{"compound": "adsorbate-free Cu2O(111)", "system": "ordered monolayer of the carboxylic acid C8H8O2 (R-COOH → RCOO* + H*, R = benzyl, H* on a surface anion), 3.23 molecules per square nanometre, with 1 in the computational cell", "method": "rev-vdW-DF2", "remark": "this kind of calculation missed its lab check; such tilts were far too large; a non-stoichiometric surface may be more stable; protons moved, so the layer isn't quite the equation's product; includes a rearrangement of the surface", "tilt of the tails from the surface normal [degrees]": 55}
{"compound": "alpha-Al2O3", "space_group": "#167", "system": "Y–Zr complex (Y_Al–Zr_Al), minimum-energy configuration at every charge state", "method": "DD-r2SCAN", "remark": "the supercell may bias an open shell's anisotropy; not checked against measurements", "lowest principal value of the elastic dipole (positive if it expands the crystal) (charge 0) [eV]": 31.8, "middle principal value of the elastic dipole (positive if it expands the crystal) (charge 0) [eV]": 51.3, "highest principal value of the elastic dipole (positive if it expands the crystal) (charge 0) [eV]": 51.3}
{"compound": "hydroxylated monoclinic-phase HfO2(-111) at 2.3 terminal plus 2.3 bridging OH per nm²", "system": "reaction O-H* + O-Si(SiCl3)Cl2* → (O)2Si(SiCl3)Cl* + HCl (later ligand exchange; following O-H* + Si2Cl6 → O-Si(SiCl3)Cl2* + HCl; the grafted Si is bonded to one OH of the surface; SiCl3 = trichlorosilyl), calculated in a cell of 1.31 square nanometers", "method": "r2SCAN+rVV10", "remark": "a surface group had already gained or lost an atom, unlike in the equation; the starting fragment isn't quite the equation's", "change in the cell's outward dipole (after the step, with any gaseous product gone, from the surface before the step) [e Å]": -0.13}
{"compound": "alpha-WB", "method": "DFT-r2SCAN", "remark": "not checked against measurements", "product ρλ of resistivity and mean free path (constant mean free path, along a) [×10⁻¹⁶ Ω m²]": 9.25, "product ρλ of resistivity and mean free path (constant mean free path, along c) [×10⁻¹⁶ Ω m²]": 14.3, "product ρλ of resistivity and mean free path (constant mean free path, averaged over directions) [×10⁻¹⁶ Ω m²]": 10.5}
{"compound": "monoclinic ZrO2", "system": "Hf–O complex (Hf_Zr–O_i), charge -1, spin 1/2, about C1 symmetry, nucleus: O with 1 O at 2.04 Å, 1 Hf at 2.08 Å and 2 Zr at 2.15 to 2.21 Å, 2.04 Å from the atom with the most spin", "method": "DD-PBE0 on HSE06 geometries", "remark": "this charge is never the stable one", "isotropic ¹⁷O hyperfine coupling a [MHz]": -50.7, "axial ¹⁷O hyperfine coupling b (A∥ = a + 2b) [MHz]": -64.1, "quadrupole coupling eQVzz/h of ¹⁷O [MHz]": -4.07, "net spin on the atom (in its Voronoi cell) [electrons]": 0.382}
{"compound": "Si2N2O", "space_group": "Cmc21", "system": "P on Si's site, net spin 0 μB at charge +1 and 1 μB at charge 0", "method": "DFT-HSE06", "remark": "one charge is never the lowest (negative U); from an extrapolated curve; such values missed their lab check", "relaxation energy (charge 0, from the geometry of charge +1) [eV]": 2.31, "Huang Rhys factor (charge 0, from the geometry of charge +1)": 44}
{"compound": "HfN", "space_group": "#225", "system": "Cd diffusing by the vacancy mechanism, Hf-site substitutional–vacancy pair, vacancy also on the Hf site", "method": "DFT-r2SCAN", "Bader charge of Cd (in the lowest state) [e]": 1.08, "magnetic moment of Cd (in the lowest state) [μB]": 0, "relaxation volume (in the lowest state) [Å³]": 0.5, "shortest Cd-N distance (in the lowest state) [Å]": 2.33}
{"compound": "amorphous InGaZnO4 of low density (4.75 g/cm³)", "system": "O atom (bonded to 1 In and 2 Ga; 2.80 Å from the defect) at two interstitial H from a split H2 (charge 0; as one H on metal and a hydroxyl; the metals nearest to either H are Zn at 1.9 Å, In at 1.9 Å, Ga at 2.4 Å, In at 2.5 Å and Zn at 3.2 Å)", "method": "LAK on r2SCAN geometries", "remark": "such values missed their lab check; a learned potential made the glass", "quadrupole coupling C_Q of ¹⁷O [MHz]": 4.49}
{"compound": "splitting of surface-bound H2O2 into 2 surface-bound OH fragments on the (110) face of molybdenum already carrying 1.8 CH2CHCHCH2 per square nanometer", "system": "1.12 nm² of surface per periodic cell", "method": "rev-vdW-DF2", "remark": "this method missed its lab check on clean surfaces' barriers; the layer has a lower arrangement that the search missed; a lower path, on which other bonds change too, may exist; no saddle, as the path falls straight to the products; a reactant or product has no intact minimum", "energy of the proposed path's top above the separately adsorbed products [eV]": 5.24, "energy of the proposed path's top relative to the gas-phase reactant [eV]": -0.84}
{"compound": "non-crystalline In–Ga–Zn oxide with [In]:[Ga]:[Zn] = 4:1:1", "system": "In atom (bonded to 5 O; to 6 O without the defect; 2.56 Å from the defect) at an O vacancy (charge +2; the missing O was bonded to 4 In; nearest metals In at 2.0 Å, In at 2.3 Å, In at 2.5 Å, In at 2.6 Å and In at 3.1 Å)", "method": "DFT-r2SCAN", "remark": "not checked against measurements; a learned potential made the glass; includes a lasting rearrangement of the glass; without the cell's charged background, about 0.2 eV higher per unit of positive charge; with the core hole its sign may differ", "initial-state In 1s binding-energy shift (relative to its element's mean in the defect-free film) [eV]": 0.30, "initial-state In 1s binding-energy shift (relative to the same atom without the defect) [eV]": 0.35}
{"compound": "one S atom on free-standing monolayer h-BN with a tetravacancy centred on a missing N (the N and its three neighbours) whose 6 edge atoms are O", "method": "RPBE-D3(0) on r2SCAN+rVV10 geometries", "remark": "r2SCAN+rVV10 missed the one such barrier measured; a lower path may be missing; partly strain, at r2SCAN+rVV10's lattice constant", "energy relative to the free atom (at the transition state for passing through) [eV]": 1.11, "energy relative to an adatom on the pristine sheet (at the transition state for passing through) [eV]": 1.83}
{"compound": "vacant Si site near the boundary between HfO2 and a Si(001) substrate", "system": "1.6 Å into the Si from interface 2, the lower (001) face of Si against HfO2, at a site bonded to 4 Si", "method": "HISS", "remark": "one site in one model; shallow levels aren't counted; the defect moves or rebonds away from this site; includes a wider rearrangement of the stack; a charge may be bound only by the small cell", "stable charge with the Fermi level at the VBM of Si [e]": 2, "stable charge with the Fermi level at the CBM of Si [e]": -2}